Computed values

## AlN, +3% isotropic strain within the (0001) plane
HSE06@PBE results
calculated direct band gap: 4.878 eV
expt.: unstrained AlN (P63mc): band gap 6.1 eV